Computed values

formula  space group  method  permittivity at 633 nm (ε1)  permittivity at 633 nm (ε2)
Al3Zn4Ag2  P3m1  r2SCAN  -41  20